Computed values

With HSE, we obtain for a Se dopant on a P site complexed with a P-site vacancy in cubic InP in F-43m (charge +1, spin 1/2, about C1 symmetry, nucleus: Se with 4 In at 2.67 to 3.10 Å, part of the defect, 6.17 Å from the atom with the most spin) (remark: this charge is never the stable one; the isotropic part lacks core polarization; in a test radical the isotropic part was over 25% off the all-electron value) a selenium-77 hyperfine interaction tensor eigenvalue closest to zero of 135 MHz, an intermediate-magnitude principal value of the ⁷⁷Se hyperfine tensor of 137 MHz and a selenium-77 hyperfine interaction tensor eigenvalue with the largest absolute value of 150 MHz.